r²SCAN+rVV10 gives a gain peak (mostly the O-H stretch of hydrogen-bonded OH bonded to two Hf) in the infrared difference spectrum (after less before, reacting groups only, field normal to the surface, 20 cm-1 line width) of the step O-H* + HfCp2Cl2 → O-Hf(C5H5)2Cl* + HCl on hydroxylated m-HfO2(-111) surface (OH coverage: 2.3 nm⁻² terminal, 2.3 nm⁻² bridging) (in-plane cell area of 1.3 nm²) (remark: not checked against measurements; other bonds also changed, which the equation doesn't show; the product may have lower forms) a ΔIIR gained per cell (equal-height single line) of 73 km/mol.
r²SCAN+rVV10 gives a gain peak (mostly the symmetric stretch of H bonded to Ru and Si) in the infrared difference spectrum (after less before, reacting groups only, field normal to the surface, 20 cm-1 line width) of the step SiH3(NiPr2) → SiH3* + NiPr2* on bare ruthenium (0001) substrate (in-plane cell area of 1.0 nm²) (remark: not checked against measurements; the product may have lower forms) a ΔIIR gained per cell (equal-height single line) of 10 km/mol.